First-principles data

Mg3FeO4 (space group Pm-3m), temperature: 300, grain: 20 by Boltzmann equation in PET-OMat, on a structure that the potential relaxed and DFT didn't -> mean lattice thermal conductivity κ_L at room temperature (BTE, machine learning potential) 17.83 W m-1 K-1, lattice thermal conductivity along the most conductive direction at room temperature from the Boltzmann transport equation with a machine-learned potential 17.83 W m-1 K-1, κ_L along the lowest-κ direction at room temperature (MLIP, BTE) 17.83 W m-1 K-1, anisotropy factor κ_lat(max)/κ_lat(min) at room temperature from the BTE with MLIP force constants 1.00, average isotopically pure lattice thermal conductivity at room temperature (BTE, machine-learning potential) 18.30 W m-1 K-1, mean relative phonon linewidth at room temperature (BTE, machine-learning potential) 1.95 %
aluminum nitride (AlN) (space group P3m1, No. 156) by DD-RSH-CAM -> calculated DD-RSH-CAM minimum direct gap minus fundamental gap 0.60 eV
magnesium beryllium phosphide Mg₂BeP₂ (space group P6₃/mmc, No. 194) by r2SCAN with independent particles and G0W0's gap, where absorption reaches 1 per μm (remark: by direct transitions alone, 1.28 eV above the indirect gap) -> optical absorption edge taken at α = 1 μm⁻¹ 3.32 eV
cesium mercury germanide Cs₂HgGe₂ (space group C2/m, No. 12) by r2SCAN+rVV10 -> magnetization M 0.0 Bohr magnetons per atom
B2 NiGa (space group Pm-3m) by r2SCAN meta-GGA -> shear modulus 51 GPa, elastic modulus 140 GPa
nitrosonium hexafluorophosphate ((NO)(PF₆)) (space group P2₁2₁2₁, No. 19) by HSE06 hybrid DFT -> calculated minimum direct band gap 4.92 eV
silver selenite (Ag₂SeO₃) (space group P2₁/c, No. 14) by r2SCAN+rVV10 -> ρ 6.75 g cm⁻³, energy above the lowest-energy combination of other phases -76 meV/atom, cohesive energy (E_coh) 3.52 eV/atom [measured: density = 5.93 g/cm³ (298 K)]
ErLuH₂O₂ (space group P4̄m2, No. 115) by DD-r2SCANH (remark: 4f levels left out) -> DD-r2SCANH minimum direct gap minus fundamental gap 0.47 eV